[BLYP] cubic YPd₂Zn (#225): density of states N(E) averaged over approximately E_F ± 0.2 eV = 0.501 states/eV per atom, average Fermi velocity = 7.197 10⁵ m/s
[r2SCAN-L] tetragonal Al₅N₄As (#119): density of states N(E) averaged over approximately E_F ± 0.2 eV = 0.108 states/eV per atom
[r2SCAN+rVV10] tetragonal MnCo₅Pt₂ (#139): density of states N(E) averaged over approximately E_F ± 0.2 eV = 0.531 states/eV per atom, spin polarisation of the electronic states near the Fermi level = -45.78 %, highest spin magnetic moment among all atomic sites = 3.707 μ_B
[DFT-r2SCAN] rhombohedral PtNiGe₂Si₂ (#166): density of states N(E) averaged over approximately E_F ± 0.2 eV = 0.319 states/eV per atom
[vdW-DF] BaSbAs (Amm2), at 4.5 GPa (remark: doubtful): density of states N(E) averaged over approximately E_F ± 0.2 eV = 0.328 states/eV per atom
[rVV10] TiPt2S2Se4 (P3m1), -1.5% biaxial strain in the (0001) plane, other dimensions held: density of states N(E) averaged over approximately E_F ± 0.2 eV = 0.280 states/eV per atom, strain energy = 5.635 meV atom⁻¹, mean in-plane stress (negative in compression) = -2.902 GPa
[AM05] tetragonal Sc₂FeCuCo₄C₂ (#139): density of states N(E) averaged over approximately E_F ± 0.2 eV = 0.590 states/eV per atom
[DFT (LDA)] tetragonal LaIrSb₂ (#129): density of states N(E) averaged over approximately E_F ± 0.2 eV = 0.600 states/eV per atom
[DFT-PBEsol] rutile MoO₂ (#136): density of states N(E) averaged over approximately E_F ± 0.2 eV = 0.545 states/eV per atom, spin polarisation of the electronic states near the Fermi level = 36.40 %, highest spin magnetic moment among all atomic sites = 1.198 μ_B
[DFT-HSE06] trigonal Ga₄N₂PAs (#156): density of states N(E) averaged over approximately E_F ± 0.2 eV = 0.046 states/eV per atom
[DFT-r2SCAN] orthorhombic Ta₂ZrMoP₄ (#25): density of states N(E) averaged over approximately E_F ± 0.2 eV = 0.234 states/eV per atom
[DFT-r2SCAN] cubic Rh₂CuSn (#225), on the lattice of Rh2CuGe: density of states N(E) averaged over approximately E_F ± 0.2 eV = 0.331 states/eV per atom, average Fermi velocity = 6.020 10⁵ m/s
[SOGGA] orthorhombic TaRuIrAl (#47): density of states N(E) averaged over approximately E_F ± 0.2 eV = 0.461 states/eV per atom, average Fermi velocity = 5.016 10⁵ m/s
[DFT-PBEsol] tetragonal Pd₄Se (#114), -3% biaxial strain in the (001) plane: density of states N(E) averaged over approximately E_F ± 0.2 eV = 0.438 states/eV per atom, strain energy = 12.22 meV atom⁻¹, mean in-plane stress (negative in compression) = -3.921 GPa
[WC] γ′-TiCo₃, +1.5% biaxial strain in the (001) plane: density of states N(E) averaged over approximately E_F ± 0.2 eV = 1.131 states/eV per atom, average Fermi velocity = 2.358 10⁵ m/s, spin polarisation of the electronic states near the Fermi level = -78.84 %, highest spin magnetic moment among all atomic sites = 1.219 μ_B
[DFT-HSE06] cubic HfPdAgAl (#216): density of states N(E) averaged over approximately E_F ± 0.2 eV = 0.315 states/eV per atom, average Fermi velocity = 6.146 10⁵ m/s, G_H = 30.52 GPa, E_VRH = 85.55 GPa, elastic stiffness constant C11 = 160.7 GPa, elastic stiffness constant C12 = 137.2 GPa